Calculations on inverse perovskite Sc3InN with DFT (r2SCAN) yield a νH of 0.190, a longitudinal wave velocity of the polycrystalline aggregate of 6.838 km s⁻¹, a shear sound speed (polycrystalline) of 4.231 km s⁻¹ and a Debye temperature from elastic wave velocities of 532.2 K.